At the r²SCAN+rVV10//rev-vdW-DF2 level, bond cleavage in (CH3)2NNH2* to yield CH3N(CH2)NH2* and H* on Mo(110) with an acetylacetonate adlayer of 2.3 ligands nm⁻² (1.75 nm² cell, acac: acetylacetonate) (remark: the same calculation in rev-vdW-DF2 missed its lab check on clean surfaces' barriers; the layer has a lower arrangement that the search missed; the clean surface's cell may differ in width) shows a ΔΔE_TS (covered − clean, each vs. gas phase) of 0.58 eV.